Computed values

a CuInP2S6-type monolayer of AgSbP2S6, in a form with no polar shift, on the polar form's lattice by GGA-PBEsol (remark: not checked against measurements) → energy relative to the polar phase 1.6 meV per 10-atom cell